Compound	Symmetry	Case	Method	Result
FeGa₂Mn	No. 123	-	r²SCAN	D_calc 7.72 g/cm³; energy relative to the most stable decomposition products 1 meV atom⁻¹; atomisation energy per atom 3.57 eV per atom; density of states at the Fermi energy 0.44 per eV per atom
Ga₂Te₅	No. 87	(121) face	r2SCAN+rVV10	γ_surf 0.38 J/m²
V5P3N	P63/mcm	-	r²SCAN	calculated VBM–CBM gap 0.00 eV
HfZr2Ni	Cmcm	(010) surface	r²SCAN	E_ads(H) from r2SCAN -1.26 eV
NiO₈Tc₃	No. 166	-	r2SCAN+U+rVV10	bulk modulus B0 83 GPa
Ca3Ga2P4	C2/c	interstitial H	the study of a defect in DD-RSH-CAM (with r2SCAN+rVV10's lattice and size correction)	DD-RSH-CAM donor transition level below the conduction band minimum 1.21 eV; DD-RSH-CAM acceptor transition level of the defect relative to the valence band maximum 0.64 eV; depth of the deepest CTL from the closest band edge (DD-RSH-CAM functional) 0.64 eV; formation energy of interstitial H⁺ with the Fermi level at the valence band maximum (DD-RSH-CAM, H₂ gas reference) 0.80 eV
CaGaHoO₄	No. 62	-	r²SCAN	bulk modulus B0 133 GPa
Bi₂O₅Ti	No. 36	-	r²SCAN	cell volume per atom 15.5 Å3/atom